{"formula": "VBAsO", "sg": "P4/nmm", "xc": "PBEsol", "atomic volume [Å³/atom]": 13.3}
{"formula": "In2S2Se", "sg": "#166", "xc": "r2SCAN+D3(BJ)", "enthalpy of formation [eV atom⁻¹]": -0.75}
{"formula": "chalcopyrite CuBSe2", "case": "at 12 GPa", "xc": "MS-PBEl", "orientationally averaged effective hole mass (harmonic average) [m₀]": 0.399}
{"formula": "La6IrO12", "sg": "R-3", "case": "+1% biaxial strain in the (0001) plane", "xc": "PBEsol", "strong-absorption onset (α = 10 μm⁻¹) [eV]": 1.464, "R at 589 nm [%]": 19.73, "589 nm refractive index": 1.944, "k at 589 nm": 1.010, "193 nm refractive index": 2.437, "k at 193 nm": 0.990}
{"formula": "FePt6Ni", "sg": "#123", "case": "-2% biaxial strain in the (001) plane", "xc": "WC", "remark": "doubtful", "near-E_F spin polarization [%]": -20.45}
{"formula": "In3Al2PSb4", "sg": "#5", "case": "+3% biaxial strain in the (001) plane, other dimensions held", "xc": "PBEsol", "remark": "doubtful: two programs disagree under PBEsol", "strain energy [meV per atom]": 17.59}
{"formula": "Ti3TaC2N2", "sg": "#166", "case": "+1.5% biaxial strain in the (10-10) plane", "xc": "r2SCAN", "DOS near E_F (about ±0.2 eV) [states/eV per atom]": 0.346}
{"formula": "MnCo2", "sg": "#227", "xc": "r2SCAN", "compression modulus [GPa]": 165}
{"formula": "Ca4N2HBr", "sg": "R-3m", "case": "on the lattice of Sr4N2HBr", "xc": "HSE06", "calculated energy gap [eV]": 3.10}
{"formula": "In5Al3P4Sb4", "sg": "#160", "xc": "HSE06", "enthalpy of formation [eV atom⁻¹]": -0.28}
{"formula": "Mg4Sc6HfZr", "sg": "#139", "case": "+2% biaxial strain in the (001) plane, other dimensions held", "xc": "HISS", "calculated energy gap [eV]": 0.00}
{"formula": "YSO", "sg": "#1", "xc": "SevenNet-0 (machine-learned potential)", "atomic volume [Å³/atom]": 18.1}